PBEsol+U predicts that WCrLa4O12 (space group Amm2, orthorhombic) (remark: doubtful: it includes the strain energy of another functional's geometry) has a ΔE_mix vs. I-42m La2CrO6 and I-42m La2WO6 of 6.365 meV per atom.